Simulation summary

[GGA-PBEsol] Ni (space group Fm-3m), in tension along [100], other stresses relaxed: d(Ni–Ni) (most elongated Ni–Ni bond, tensile strain ε = 12.5%) = 2.570 Å